Calculated properties

[HSE06+D3] Hf₂SnS₆ (P3̄1m, trigonal), free-standing 2D crystal, 1-layer slab: ionization potential = 7.26 eV
[WC] Cd₅HgTe₆(100) surface (C2, monoclinic), 20.7 Å thick layer: ionization potential = 5.07 eV
[HSE06 hybrid DFT] Ca₃STe₂(101̄0) surface (P6₃/mmc, hexagonal), 3.7 Å thick layer: ionization potential = 4.14 eV
[GGA-PBEsol] FrGaS2 (C2/c), (001) surface, 8.2 Å film: ionization potential = 5.32 eV
[r2SCAN meta-GGA] SrAgBiSe₃(010) surface (P2₁/m, monoclinic), 4.2 Å thick layer: ionization potential = 5.29 eV
[GGA-PBEsol] RbGaPH(112̄0) surface (P3m1, trigonal), 7.9 Å thick layer: ionization potential = 3.71 eV
[r²SCAN+D3(BJ)] Mg2Ga2S2Se3 (P-3m1), sheet, 2 layers: ionization potential = 5.12 eV
[HSE06 hybrid DFT] Cs₂HOCl, slab cut parallel to the (010) plane, around 9 Å in thickness, indices relative to the ordered structure's axes: ionization potential = 5.64 eV
[DFT-LDA] Sr₃Si₂As₄(001) surface (C2/c, monoclinic), 12.4 Å thick layer: ionization potential = 4.20 eV
[HSE06 hybrid DFT] AgCd₂AlSe₄(100) surface (I4̄2m, tetragonal), 6.0 Å thick layer: ionization potential = 6.36 eV
[HSEsol] Zr₃SSe₅ (P31m, trigonal), free-standing 2D crystal, 2-layer (remark: doubtful): ionization potential = 6.32 eV
[GGA-PBEsol] RbNa₂TaSe₄(100) surface (I4̄2m, tetragonal), 15.1 Å thick layer: ionization potential = 5.84 eV
[SCAN+rVV10] β-AgGaO₂(100) surface, 13.6 Å thick layer: ionization potential = 5.73 eV
[HSE12s] Rb₂CrCl₄(100) surface (I4/mmm, tetragonal), 5.0 Å thick layer: ionization potential = 6.01 eV
[GGA-PBEsol] Zn₂GeTe₄(101) surface (I4̄2m, tetragonal), 21.3 Å thick layer: ionization potential = 5.12 eV
[r2SCAN meta-GGA] GeHfO₃(112̄0) surface (R3m, rhombohedral), 11.5 Å thick layer: ionization potential = 5.91 eV
[N12] CdZnS₂(110) surface (Pmc2₁, orthorhombic), 6.8 Å thick layer: ionization potential = 5.87 eV
[r²SCAN+rVV10] FeIn₂Se₄(101) surface (I4̄2m, tetragonal), 15.4 Å thick layer: ionization potential = 5.22 eV
[HSE12] Cu2HgGeS2Se2 (Fmm2), (110) surface, 14.0 Å film: ionization potential = 5.35 eV
[r2SCAN meta-GGA] LaSeCl(100) surface (Pnma, orthorhombic), 7.5 Å thick layer: ionization potential = 5.85 eV
[optB86b-vdW] Bi2PoSe2 (R3m), sheet, 1 layer (remark: doubtful): ionization potential = 6.03 eV
[TASK] In₅GaTeSe₅ (Cm, monoclinic), free-standing 2D crystal, 1-layer slab (remark: doubtful): ionization potential = 5.98 eV
[mBEEF] Hf₃Ti₂S₂Se₈ (C2/m, monoclinic), free-standing 2D crystal, 2-layer: ionization potential = 6.00 eV
[GGA-PBEsol] HfMoO₄(110) surface (I4₁/amd, tetragonal), 5.3 Å thick layer: ionization potential = 3.85 eV
[r2SCAN meta-GGA] K₂RuBr₆(001) surface (C2/m, monoclinic), 11.8 Å thick layer: ionization potential = 5.75 eV
[GGA-PBEsol] InGaBP₃(010) surface (Cm, monoclinic), 7.3 Å thick layer: ionization potential = 5.22 eV
[HSE12s+SOC] In₂SnTeO₈(010) surface (Cmmm, orthorhombic), 3.5 Å thick layer: ionization potential = 7.75 eV
[DFT-LDA] Al₂AsSb(112̄0) surface (P3m1, trigonal), 6.3 Å thick layer: ionization potential = 5.35 eV
[PBEsol+D3] CdSiPAs(010) surface (Cc, monoclinic), 8.1 Å thick layer: ionization potential = 5.20 eV
[r2SCAN meta-GGA] Cr₂O₃, slab cut parallel to the (010) plane, ca. 8 Å thick, outermost chromium exchanged for aluminum: ionization potential = 5.12 eV
[HSE06 hybrid DFT] BaPtTe (P63/mmc), (11-20) surface, 4.6 Å film: ionization potential = 3.22 eV
[TASK] BeP₂(100) surface (P2₁/c, monoclinic), 7.9 Å thick layer: ionization potential = 5.19 eV